Calculated properties

At the HSE06 hybrid DFT level, Se-site N in GeAsSe (space group #52) shows a distance from the N atom to its nearest neighbour, Ge (charge +1) of 1.91 Å, a displacement of the N atom from the lattice site (charge +1) of 1.37 Å, a distance from the N atom to its nearest neighbour, Ge (charge 0) of 1.84 Å, a displacement of the N atom from the lattice site (charge 0) of 0.68 Å, a distance from the N atom to its nearest neighbour, Ge (charge -1) of 1.80 Å and a displacement of the N atom from the lattice site (charge -1) of 0.50 Å.